Simulation summary

clean (0001) facet of Ru, reaction Ru(EtCp)2 → C14H17Ru* + H* (by C-H scission; Ru(EtCp)2 = bis(ethylcyclopentadienyl)ruthenium) at a full inhibitor layer of 1-hexyne (bound by BuCCH → C6H9* + ½ H2; 6.3 per nm²), less one molecule per cell,, supercell area of 1.57 nm² by r2SCAN+rVV10 => Bader charge of the reacting C atom at the transition state -0.17 e, Bader charge of the reacting H atom at the transition state -0.05 e
4H-SiC(0001) with all surface Si atoms passivated by one OH each, etch step (*C)3Si(OH) + H2O(g) + H2O(g) → (*C)2Si(OH)2 + *CH + H2O(g) (H2O breaking the Si-C back bond, with a second H2O as the proton's relay), in-plane cell area of 0.98 nm² by r2SCAN+rVV10 (remark: on the hexagonally stacked one of this polytype's two terraces; the saddle covers only a later part of the step; charges from the smooth valence density) => Bader charge of the reacting C atom at the transition state -2.42 e, Bader charge of the reacting Si atom at the transition state 2.90 e
clean (110) facet of Mo, reaction Mo(cht)(CO)3 → Mo(cht)(CO)2* + CO* (Mo(cht)(CO)3 = tricarbonyl(cycloheptatriene)molybdenum), supercell area of 1.12 nm² by r2SCAN+rVV10 => Bader charge of the reacting C atom at the transition state -0.21 e
α-cristobalite SiO₂(101) with 4.9 ≡Si-OH per nm² (one OH per surface Si bearing it), etch step (*CH2)2(*O)SiF + HCl(g) → (*CH2)(*O)SiClF + *CH3 (HCl breaking the Si-C back bond; CH2 in place of two of the site's O neighbours), cell area 1.63 nm² by r2SCAN+rVV10 => Bader charge of the reacting C atom at the transition state -1.02 e, Bader charge of the reacting Si atom at the transition state 3.12 e, Bader charge of the reacting Cl atom at the transition state -0.70 e, Bader charge of the reacting H atom at the transition state 0.01 e
bare W(110), reaction Ru(EtCp)2 → C14H17Ru* + H* (by C-H scission; Ru(EtCp)2 = bis(ethylcyclopentadienyl)ruthenium) at a full inhibitor layer of butanethiol (bound by BuSH → C4H9* + S* + ½ H2; 2.7 per nm²), 1.48 nm² cell by r2SCAN+rVV10 (remark: an unconfirmed saddle; the inhibitors move aside, over an unknown barrier) => Bader charge of the reacting C atom at the transition state -0.32 e, Bader charge of the reacting H atom at the transition state -0.11 e
clean (111) facet of Cu, reaction AlMe2(OiPr) → C5H12AlO* + H* (by C-H scission; AlMe2(OiPr) = isopropoxodimethylaluminium) at a full inhibitor layer of butanethiol (bound by BuSH → C4H9S* + ½ H2; 6.1 per nm²), less one molecule per cell,, supercell area of 1.48 nm² by r2SCAN+rVV10 (remark: an unconfirmed saddle; the inhibitors move aside, over an unknown barrier) => Bader charge of the reacting C atom at the transition state -0.88 e, Bader charge of the reacting H atom at the transition state -0.15 e